{"formula": "an As vacancy near the interface of Al2O3 on cation-terminated In0.5Ga0.5As(001)", "case": "1.9 Å into the In0.5Ga0.5As from interface 2, the lower cation-terminated (001) face of In0.5Ga0.5As against Al2O3, at a site bonded to 2 Ga + 2 In", "xc": "HISS", "remark": "one site in one model; one charge is only metastable; includes a wider rearrangement of the stack; the same calculation in HSE06 missed its lab check", "energy of the +1/0 transition level relative to the valence-band edge of In0.5Ga0.5As [eV]": 1.03, "energy of the +1/-1 transition level relative to the valence-band edge of In0.5Ga0.5As [eV]": 0.99, "energy of the 0/-1 transition level relative to the valence-band edge of In0.5Ga0.5As [eV]": 0.95, "energy of the -1/-2 transition level relative to the valence-band edge of In0.5Ga0.5As [eV]": 1.86}